1. a free-standing (010) film of 6 cation layers cut from polar orthorhombic (Pca21) Hf0.5Zr0.5O2, polar axis c, Hf and Zr in alternate planes, with 2 × (O replaced by 2 F) on each face per 27 Å² cell: PBEsol on r2SCAN+rVV10 geometries (remark: not checked against measurements; it may have no barrier to the lower form; only metastable) surface energy γ (mean of both faces, relative to the crystal and free HF and H2O at 0 K) -0.98 J m⁻², formation energy relative to bulk monoclinic P21/c and gas-phase HF and H$_2$O at 0 K -217.0 meV per cation, energy of the exchange reaction between the bare film and HF, evolving H$_2$O, per O replaced by 2 F (negative if exothermic) -2.313 eV, magnitude of the vacuum-level offset between the two faces 0.01 eV